Task: estimate the MS-PBEl result for Y3Au3Ag3Al2Ga (Imm2).
Answer: electronic density of states near the Fermi level (within about 0.4 eV) 0.366 states/eV per atom

Q: What does r²SCAN give for HfNb3PdIn (P1)?
A: The electronic density of states near the Fermi level (within about 0.4 eV) is 0.762 states/eV per atom, the G_H is 43.65 GPa, the isotropic Young's modulus in the Voigt–Reuss–Hill (VRH) scheme is 119.2 GPa, the highest Γ-point phonon frequency of the simulation cell is 228.3 cm^-1, the Voigt-Reuss-Hill Poisson ratio ν_VRH is 0.366 and the v_L (polycrystal) is 4.490 km/s.

Task: estimate the optB88-vdW result for AlB2-type tantalum diboride (P6/mmm).
Answer: electronic density of states near the Fermi level (within about 0.4 eV) 0.345 states/eV per atom

Task: estimate the r²SCAN result for cubic ordered NiSn1.25Ge0.75 (P-43m) (+0.8% uniaxial strain along [001]) (remark: doubtful).
Answer: electronic density of states near the Fermi level (within about 0.4 eV) 0.342 states/eV per atom